Formula, System, Functional, Remark, Result
aqueous [Fe(C3H5O3)(H2O)4]²⁺, "octahedral, sextet, ligand bound by 1 alcohol O and 1 carboxyl O, protonated at carboxyl O; ligand, in any protonation state: L-lactate", B3LYP-D4/C-PCM with no outer waters, -, bond length from Fe to the ligand's alcohol O 1.844 Å; iron–carboxyl oxygen bond length 2.136 Å; shortest Fe–O(water) distance 2.072 Å; longest Fe–O(H2O) bond 2.105 Å
intermediate complex on the reactant side of the transition state for the gas-phase insertion IrCl₃ + SiH₂ → Ir(SiH₂Cl)Cl₂, in the S = 1 spin state, r2SCAN-D4//ωB97X-D3(BJ), not checked against measurements; strong spin-orbit coupling is left out, enthalpy at 298 K with respect to the infinitely separated reactants -311.4 kJ mol⁻¹
"In-Ga-Zn oxide (amorphous, 10:1:1 metal atomic ratio)", "O atom (bonded to 4 In at 2.11 to 2.30 Å), pristine structure from quench run 4", DFT (r2SCAN), such values missed their lab check; a learned potential made the glass, C_Q (e²qQ/h) of ¹⁷O -2.25 MHz; asymmetry parameter η of the electric field gradient tensor 0.16
amorphous Ga2O3, "72 Ga atoms, defect-free, quenched sample 3", r2SCAN with semicore states, such values missed their lab check; a learned potential made the glass, "avg. ⁷¹Ga QCC magnitude (C_Q, all sites) 18.8 MHz; ⁷¹Ga QCC C_Q (mean magnitude over the 29 atoms with oxygen coordination number 4) 19.3 MHz; ⁷¹Ga QCC C_Q (mean magnitude over the 40 atoms with oxygen coordination number 5) 18.5 MHz; ⁷¹Ga QCC C_Q (mean magnitude over the 3 atoms with oxygen coordination number 6) 18.2 MHz"
hydrogen-terminated silicon (111) surface with a single hydrogen atom on every outermost silicon atom, "ordered monolayer of the alkene C12H7F17 (Si-H* + R-CH=CH2 → Si-CH2CH2R*, R = 1H,1H,2H,2H-perfluorodecyl), 2.61 × 10¹⁴ molecules/cm², 1 per cell", BEEF-vdW on rev-vdW-DF2 geometries, this kind of calculation missed its lab check; such changes were mostly too negative, "ΔWF upon coating (vacuum-level offset, band bending not included) 0.53 eV"
SnO₂ (P42/mnm) with a substitutional bromine concentration of 1.1×10²¹ cm⁻³ (2.08% of the oxygen positions), "periodic array of neutral dopants, at the undoped r2SCAN lattice, site symmetry m, no spin-orbit coupling", TASK on r2SCAN geometries, "the same calculation in HSE06 missed its lab check; another form is close in energy, and other methods may prefer it", εF − εv 3.844 eV; doping-induced increase in optical bandgap 1.386 eV; electron optical effective mass 0.414 m0; ωp (unscreened) 1.96 eV
HfO2/SiO2 on Si(110), "O atom (bonded to 2 Si at 1.62 to 1.65 Å with an angle of 139°; 3.3 Å from the defect's centre; 0.6 Å into the amorphous SiO2 from the Si/SiO2 interface at the channel's lower face) at a Si dangling bond (backed by three Si, a centre of the Pb family) (charge 0; spin moment 1 μB; 0.9 Å into the Si from the Si/SiO2 interface at the channel's lower face) in a stack", PBEsol ΔSCF on HSE06 geometries, atoms' shifts narrowly missed their lab check; one small model of the interface; the mean of any spin-split line, O 1s BE shift vs. the mean BE inside defect-free a-SiO₂ on the channel's top surface -0.75 eV
gas-phase DEA reaction BHF₂ + e⁻ → BF₂ + H⁻, -, ωB97M-V//ωB97X-D3(BJ), not checked against measurements, "Eth (thermochemical, 0 K) 3.90 eV"
amorphous indium gallium oxide (3:1 In:Ga) with one O replaced by N, "charge 0, with N bonded to In at 2.16 Å, In at 2.17 Å, In at 2.21 Å, In at 2.24 Å", DFT (r2SCAN), a learned potential made the glass, q_Bader of that N -1.25 e
wurtzite-phase Al₀.₆₇Sc₀.₃₃N(0001) layer between two aluminum (111) contacts held at the same potential, "thickness 10 cation planes, cation-ordered alloy (zigzag chains of the less abundant cation), fcc-Al strained in plane to the ferroelectric, atomically sharp interfaces, monodomain", HSE06 band edges on the r2SCAN+rVV10 line-up, this method missed its lab check; an electrode reconstructed, Φn (P pointing away from the interface) 1.29 eV; electron SBH at the interface on the head side of the polarization vector 1.46 eV; hole SBH at the interface on the tail side of the polarization vector 2.97 eV; depth of the valence-band maximum below the electrode Fermi level (P toward the interface) 2.80 eV
Al vacancy on Al-terminated L12 Al3Zr(110), "bulk-truncated surface, most stable termination", DFT (r2SCAN), not checked against measurements, "Vineyard prefactor for hopping across [001] 6.3 THz; unstable-mode frequency at the saddle point, across [001] (magnitude) 3.5 THz"
"In-Ga-Zn oxide (amorphous, 5:1:6 metal atomic ratio)", "Zn atom (neighbours O at 1.90, 1.90, 1.97 and 2.16 Å; nearest metal Zn at 2.99 Å), pristine structure from quench run 2", HSE06 ΔSCF on r2SCAN geometries, not checked against measurements; a learned potential made the glass, Zn 2p BE shift vs. mean Zn BE of the defect-free film -0.06 eV